Computed values

AlSiP (P3m1, #156), temperature: 600, bands: hse06, carriers: electrons, doping: 19 by AMSET without the carriers' screening of phonons (r2SCAN's bands fitted to HSE06's, with spin-orbit coupling) => AMSET electron drift mobility at T = 600 K 170 cm²/Vs, electron drift mobility along the second-best axis at T = 600 K from AMSET 165 cm²/Vs, relative contribution of polar optical phonons to electron scattering in the pure crystal at 600 K 80 %, polar optical phonon scattering rate of electrons in the pure crystal at 600 K 22.2 per ps, electron mobility at n = 10¹⁹ cm⁻³ and 600 K (AMSET) 89 cm²/Vs, σ (AMSET, n_e = 10¹⁹ cm⁻³, T = 600 K) 143 S/cm
BaZr(AsO4)2 (C2/m, #12) by r2SCAN+rVV10 => V/N 16 A^3/atom